low-density amorphous structure of InGaZnO₄ at 4.75 grams per cubic centimetre, O atom (bonded to 1 In, 1 Ga and 1 Zn; 2.80 Å from the defect) at interstitial H (charge -1; as a hydroxyl; nearest metals Zn at 2.5 Å, Zn at 2.5 Å, Zn at 3.2 Å, Ga at 3.6 Å and In at 3.6 Å) / r2SCAN meta-GGA (remark: not checked against measurements; a learned potential made the glass; metals trap two of the electrons, and in HSE06 such forms are almost never as stable as charge +1; without the cell's charged background, about 0.2 eV higher per unit of positive charge; with the core hole its sign may differ) / O 1s binding energy shift in the initial-state approximation, relative to the O mean in the pristine film -0.05 eV / initial-state chemical shift of the O 1s XPS binding energy from the same atom's defect-free value 0.09 eV